Simulation summary

Formula  Symmetry  Functional  Result  measured
Cs₂KNi₃O₆  P6/mmm  r2SCAN+U  calculated density 4.38 g/cm^3; signed distance to the hull of all other phases (positive above) 70 meV/atom  -
Lu2CN  R-3m  r2SCAN  calculated density 11.09 g/cm^3; signed distance to the hull of all other phases (positive above) 173 meV/atom; cohesive energy (E_coh) 6.34 eV atom⁻¹; electronic density of states at the Fermi level N(EF) 0.46 per eV per atom  -
chalcopyrite magnesium silicon nitride  -  r2SCAN  calculated density 3.16 g/cm^3; signed distance to the hull of all other phases (positive above) 33 meV/atom; cohesive energy (E_coh) 5.33 eV atom⁻¹  MgSiN2 (Pna21): density = 3.12 g/cm³ (X-ray density, X-ray powder diffraction)
MgIn₂SnN₄  Pmn2₁  r2SCAN  calculated density 6.03 g/cm^3; signed distance to the hull of all other phases (positive above) 2 meV/atom; cohesive energy (E_coh) 3.91 eV atom⁻¹  -
YHfN₂  Fd3̄m  r2SCAN  calculated density 9.52 g/cm^3; signed distance to the hull of all other phases (positive above) -15 meV/atom; cohesive energy (E_coh) 6.99 eV atom⁻¹; electronic density of states at the Fermi level N(EF) 0.20 per eV per atom  -
Cs₂MnZrNb₂O₆F₆  C2/m  r2SCAN+U+rVV10  calculated density 4.44 g/cm^3  -
MgCoIn₂  P4₂/mnm  PBEsol  calculated density 6.74 g/cm^3; signed distance to the hull of all other phases (positive above) -23 meV/atom; electronic density of states at the Fermi level N(EF) 0.58 per eV per atom  -
VBO₄  I4̄  PBEsol  calculated density 2.32 g/cm^3  -